{"compound": "NbVSe4", "space_group": "#160", "system": "superlattice, 1/1 stacking", "method": "r²SCAN+D3(BJ)", "net moment [μB/atom]": 0.19}
{"compound": "CrCu3", "space_group": "#221", "method": "DFT-LDA", "remark": "not the ground state", "net moment [μB/atom]": 1.00}
{"compound": "HfTiBr3Cl3", "space_group": "#162", "system": "superlattice, 2/2 stacking", "method": "rev-vdW-DF2", "remark": "doubtful: differences from other cells or methods may come from unequal k-meshes, smearings or other settings", "net moment [μB/atom]": 0.04}
{"compound": "Na2TiAlTe4", "space_group": "#164", "system": "superlattice, 2/2 stacking", "method": "GGA-PBEsol", "net moment [μB/atom]": 0.11}
{"compound": "Cu3FeSe2S2", "space_group": "Cmm2", "system": "1 + 1 superlattice", "method": "r²SCAN", "net moment [μB/atom]": 0.38}
{"compound": "TaFe4Zn", "space_group": "F-43m", "method": "r²SCAN", "net moment [μB/atom]": 1.20}
{"compound": "SmMnGa", "space_group": "P4/nmm", "method": "GGA-PBEsol", "net moment [μB/atom]": 2.93}
{"compound": "Ni6MnBi", "space_group": "#225", "system": "superlattice, 1/1 stacking", "method": "optPBE-vdW", "net moment [μB/atom]": 0.59}
{"compound": "KRbGd2Se2S2", "space_group": "#10", "system": "superlattice, 1/1 stacking", "method": "HSE", "net moment [μB/atom]": 1.75}
{"compound": "Mn2Co2SiGe", "space_group": "#164", "system": "superlattice, 2/2 stacking", "method": "GGA-PBEsol", "net moment [μB/atom]": 0.88}
{"compound": "MnFeW2P4", "space_group": "#164", "system": "superlattice, 1/1 stacking", "method": "WC", "net moment [μB/atom]": 0.20}
{"compound": "CdCoNiIn", "space_group": "#216", "method": "GGA-PBEsol", "remark": "not the ground state", "net moment [μB/atom]": 0.17}
{"compound": "Sr2VO3", "space_group": "#164", "method": "HSE12s", "remark": "not the ground state", "net moment [μB/atom]": 0.50}
{"compound": "TaCo4Cu", "space_group": "F-43m", "method": "GGA-PBEsol", "net moment [μB/atom]": 0.45}
{"compound": "Co2GaGe", "space_group": "#225", "method": "BEEF-vdW", "net moment [μB/atom]": 0.31}
{"compound": "Ti2ZnCdMg4", "space_group": "P4/mmm", "system": "1 + 1 superlattice", "method": "DFT-LDA", "remark": "not the ground state", "net moment [μB/atom]": 0.00}
{"compound": "Nd2InAl", "space_group": "P4/mmm", "method": "GGA-PBEsol", "net moment [μB/atom]": 1.78}
{"compound": "PtNi4", "space_group": "I4/m", "method": "MS-B86bl", "net moment [μB/atom]": 0.67}
{"compound": "Fe2CuCo2NiCdGa", "space_group": "#25", "system": "superlattice, 1/1 stacking", "method": "rev-vdW-DF2", "net moment [μB/atom]": 1.00}
{"compound": "Fe2PtPdSiGe", "space_group": "#99", "system": "superlattice, 1/1 stacking", "method": "WC", "net moment [μB/atom]": 0.60}